## Mn3TeO8 in P2, neutral point defect Vac(Mn) (site 3 of 3), 24-atom cell
DFT-HSE06 results
net spin moment of the cell: 15 μB
largest spin moment on one atom: 2.864 μB

## In4AlGaAs4Sb2 in C2/m
PET-OMAD-S (machine-learned potential) results
volume: 22.7 Å³/atom